Within r2SCAN, MnAu2Ga [Fm-3m, #225] is found to have a density of states within about 0.2 eV of the Fermi level of 0.365 states/eV per atom, a mean Fermi velocity of 9.371 10⁵ m/s, a spin polarisation near the Fermi level of -22.61 % and a largest spin moment on one atom of 4.232 μB.
Within PBEsol, Sn2SSe [C2/m] is found to have a highest zone-centre vibration of the computed cell of 194.2 cm⁻¹.
Within HSE12s, Zr2Al3Ge [Pmm2] is found to have a theoretical band gap of 0.00 eV.
RbKSb2S4 [C2, #5] was studied in PBEsol, where its bulk modulus equals 16 GPa.
Within PBEsol, KNaOsO4 [I-4, #82] is found to have a bulk modulus of 18 GPa.
Within PET-OMAD-S (machine-learned potential), SrAl4 [I4/mmm, #139] is found to have a bulk modulus of 51 GPa.
Within PET-OMat-S (machine-learned potential), SrCaMgAsSb [Cmc21, #36] is found to have a bulk modulus of 36 GPa.
TiNb2Cr [P4/mmm, #123] was studied in MACE-MPA-0 (machine-learned potential) (remark: doubtful: the cell is unstable against strain in DFT), where its bulk modulus equals 152 GPa.